Calculated properties

GaAl4NAs4 (space group Imm2) by r²SCAN => crystallographic density Dx 4.079 g/cm3, average nearest-neighbour interatomic distance 2.241 Å, lattice constant a 3.868 Å, b-axis lattice constant 19.39 Å, cell length c 5.333 Å, average distance from the N site to its 4 nearest neighbors 2.060 Å
Tl5Ir2Ba (space group #71) by r²SCAN => crystallographic density Dx 12.22 g/cm3, average nearest-neighbour interatomic distance 2.807 Å, lattice constant a 4.520 Å, b-axis lattice constant 7.922 Å, cell length c 11.72 Å, mean distance between the Tl site and its first-shell neighbors 2.821 Å
Ba4SnBr10 (space group I4/m) by HSE => crystallographic density Dx 4.383 g/cm3, average nearest-neighbour interatomic distance 3.250 Å, lattice constant a 12.06 Å, cell length c 7.637 Å, mean distance between the Br site and its first-shell neighbors 3.579 Å
SnPb2S3 (space group #164) by r²SCAN => crystallographic density Dx 6.707 g/cm3, average nearest-neighbour interatomic distance 2.950 Å, lattice constant a 4.188 Å, cell length c 10.26 Å, average distance from the S site to its 6 nearest neighbors 2.962 Å
Sn2InAg8 (space group #12) by GGA-PBEsol => crystallographic density Dx 10.01 g/cm3, average nearest-neighbour interatomic distance 2.894 Å, b-axis lattice constant 4.072 Å, cell length c 6.710 Å, ∠(a, c) of the conventional cell 105.9 °, average distance from the Ag site to its 12 nearest neighbors 2.955 Å
GeScSbTe4 (space group Cm) by r2SCAN+rVV10 => crystallographic density Dx 5.777 g/cm3, average nearest-neighbour interatomic distance 2.881 Å, lattice constant a 28.84 Å, b-axis lattice constant 4.143 Å, cell length c 7.241 Å, ∠(a, c) of the conventional cell 94.90 °
BaSrCu2Si2 (space group P-6m2) by r²SCAN => crystallographic density Dx 4.743 g/cm3, average nearest-neighbour interatomic distance 2.720 Å, lattice constant a 4.127 Å, cell length c 38.76 Å, average distance from the Cu site to its 3 nearest neighbors 2.383 Å
Al2Mg3O6 (space group #160) by HSE => crystallographic density Dx 3.231 g/cm3, average nearest-neighbour interatomic distance 1.915 Å, lattice constant a 3.135 Å, cell length c 40.37 Å, mean distance between the Al site and its first-shell neighbors 1.942 Å